Calculations on Ga$_{3}$Al$_{4}$P$_{3}$As$_{4}$ (space group R3m, #160) with PET-OMAD-S (machine-learned potential) yield a K$_{0}$ of 72 GPa.